Calculated properties

PBE run on Ge2N2O (Cmc21), +1.2% uniaxial deformation along [001] finished: longest Ge bond length in the first coordination shell = 1.854 Å, avg. transverse strain εT = -0.135 %
PBEsol run on Cl6CsGe2Rb (Pm), -0.8% uniaxial deformation along [100] finished: longest Ge bond length in the first coordination shell = 2.339 Å, avg. transverse strain εT = 0.271 %
LDA run on BaGe2Zr (Pmn21), -2% uniaxial deformation along [010] finished: longest Ge bond length in the first coordination shell = 3.212 Å, avg. transverse strain εT = 0.646 %
PBE run on Ge3Pd3PtSi (Pm), +2% (001) biaxial strain finished: longest Ge bond length in the first coordination shell = 3.068 Å, lattice strain Δd/d0 of the (001) planes = -2.126 %
r2SCAN run on GeSn (Imm2), -2% uniaxial deformation along [010] finished: longest Ge bond length in the first coordination shell = 2.650 Å, avg. transverse strain εT = 0.470 %
r2SCAN run on orthorhombic Cu2GeSe3 (Imm2), -0.5% biaxial strain in the (001) plane finished: longest Ge bond length in the first coordination shell = 2.502 Å, lattice strain Δd/d0 of the (001) planes = 0.609 %
r2SCAN run on Ge2Lu (Cmmm), -1% (100) biaxial strain finished: longest Ge bond length in the first coordination shell = 2.939 Å, lattice strain Δd/d0 of the (100) planes = 0.584 %
PBE run on GeSi4Sn3 (Cm), +1.2% (001) biaxial strain finished: longest Ge bond length in the first coordination shell = 2.655 Å, lattice strain Δd/d0 of the (001) planes = -0.985 %